DFT results

When a neutral Mo-site vacancy (VMo) in cubic MoZn7 (Fm-3m) (32-atom simulation cell, Mo-rich chemical potentials) is calculated with SevenNet-0 (machine-learned potential), the defect formation enthalpy ΔH_f is 1.3 eV.

We ran LDA on a neutral O-site vacancy (VO) (next to 2 Ge and 1 Sn) in orthorhombic Ge2O8SiSn (Cmm2) (24-atom cell, chemical potentials of the pure elements) (remark: doubtful: it includes the strain energy of another functional's geometry) and found that its defect formation enthalpy ΔH_f is 4.5 eV.

We ran PBEsol on a neutral Ge-site vacancy (VGe) in tetragonal C2GeSi2Sn (I-4m2) (54-atom cell, chemical potentials of the pure elements) (remark: doubtful) and found that its defect formation enthalpy ΔH_f is -0.4 eV.

When a neutral S-site vacancy (VS) in rhombohedral CaS (R-3m) ((111) biaxial strain ε = +1.2%, 32-atom cell, Ca-rich limit) is calculated with PET-OMat-S+D3(BJ) (machine-learned potential), the defect formation enthalpy ΔH_f is 0.6 eV.

We ran r2SCAN on a neutral native Cd interstitial (Cd_i) in cubic Cd4SeTe3 (P-43m) (32-atom cell, chemical potentials of the pure elements) (remark: doubtful: it includes the strain energy of another functional's geometry) and found that its defect formation enthalpy ΔH_f is 2.3 eV.

We ran PBE on neutral Al on the Ga site (AlGa) (site 1 of 3) in monoclinic Al4As7Ga3 (Cm) (42-atom cell, chemical potentials of the pure elements) and found that its defect formation enthalpy ΔH_f is -0.3 eV.

We ran PBE on a neutral Al-site vacancy (VAl) in cubic Al3N4Sc (Pm-3m) (32-atom cell, chemical potentials of the pure elements) (remark: doubtful) and found that its defect formation enthalpy ΔH_f is 6.5 eV.

We ran PBEsol on a neutral N interstitial in TaNbN (P31m) (27-atom cell, from the pure elements) and found that its defect formation enthalpy ΔH_f is -1.6 eV.

We ran LDA on a neutral W-site vacancy (VW) in a sheet of SSeW (36-atom cell, chemical potentials of the pure elements) (remark: doubtful: it includes the strain energy of another functional's geometry) and found that its defect formation enthalpy ΔH_f is 6.1 eV.

We ran MACE-MPA-0+D3(BJ) (machine-learned potential) on a neutral Cs-site vacancy (VCs) (site 2 of 2) in rhombohedral Br3Cs2I3Zr (R3m) (36-atom cell, chemical potentials of the pure elements) and found that its defect formation enthalpy ΔH_f is 3.8 eV.

When a neutral native Co interstitial (Co_i) in trigonal Au5CoSn6 (P-3m1) (36-atom cell, chemical potentials of the pure elements) is calculated with PET-OMat-S (machine-learned potential), the defect formation enthalpy ΔH_f is 0.0 eV.

We ran r2SCAN+SOC on a neutral Sb vacancy (site 2 of 2) in In3Sb2As (P21) (24-atom cell, from the pure elements) (remark: doubtful: it includes the strain energy of another functional's geometry) and found that its defect formation enthalpy ΔH_f is 2.6 eV.

When a neutral S-site vacancy (VS) in cubic S2Sn (Fd-3m) (24-atom simulation cell, S-rich chemical potentials) is calculated with PBE+D3(BJ) (remark: doubtful: it includes the strain energy of another functional's geometry), the defect formation enthalpy ΔH_f is 1.7 eV.

When neutral Ga on the N site (GaN) in hexagonal GaN ((0001) biaxial strain ε = +0.75%, 36-atom cell, N-rich limit) is calculated with r2SCAN (remark: doubtful: the cell isn't fully relaxed), the defect formation enthalpy ΔH_f is 8.3 eV.

We ran PBEsol on a neutral native Ge interstitial (Ge_i) in trigonal Ge7Pb (P3m1) (32-atom simulation cell, Ge-rich chemical potentials) (remark: doubtful: it includes the strain energy of another functional's geometry) and found that its defect formation enthalpy ΔH_f is 0.6 eV.

When a neutral N-site vacancy (VN) (site 5 of 5) in rhombohedral In2N5Sc2Y (R3m) (30-atom cell, chemical potentials of the pure elements) is calculated with PBE (remark: doubtful), the defect formation enthalpy ΔH_f is 2.2 eV.

When a neutral Se-site vacancy (VSe) (site 1 of 4) in trigonal MoNbS2Se2 (P3m1) (36-atom cell, chemical potentials of the pure elements) is calculated with PET-OMAD-S (machine-learned potential) (remark: doubtful: it includes the strain energy of another functional's geometry), the defect formation enthalpy ΔH_f is 3.1 eV.

We ran PBEsol on a neutral Mo-on-Al antisite in MoAl12 (Im-3) (26-atom cell, Mo-rich) and found that its defect formation enthalpy ΔH_f is 0.5 eV.

When a neutral Cu vacancy in chalcopyrite CuGaSe2 (I-42d) (32-atom cell, from the pure elements) is calculated with PBE, the defect formation enthalpy ΔH_f is 0.4 eV.

When the neutral H interstitial (H_i) in hexagonal diamond Si (36-atom cell, chemical potentials of the pure elements) is calculated with MACE-MPA-0 (machine-learned potential), the defect formation enthalpy ΔH_f is 1.1 eV.

When neutral Au on the In site (AuIn) in tetragonal Au4In2Rb (I4/mcm) (28-atom cell, chemical potentials of the pure elements) is calculated with PET-OMAD-S (machine-learned potential), the defect formation enthalpy ΔH_f is 0.7 eV.

When a neutral Al vacancy (site 1 of 3) in InGa2Al3N6 (Cm) (36-atom cell, from the pure elements) is calculated with PBE, the defect formation enthalpy ΔH_f is 9.0 eV.

When a neutral Ge-on-Zn antisite in chalcopyrite ZnGeP2 (I-42d) (32-atom cell, from the pure elements) is calculated with BLYP (remark: doubtful: it includes the strain energy of another functional's geometry), the defect formation enthalpy ΔH_f is 2.7 eV.

When a neutral O vacancy (next to 2 Ti) in Pb2ZrTiO6 (Amm2) (30-atom cell, from the pure elements) is calculated with PBEsol (remark: doubtful: it includes the strain energy of another functional's geometry), the defect formation enthalpy ΔH_f is 4.7 eV.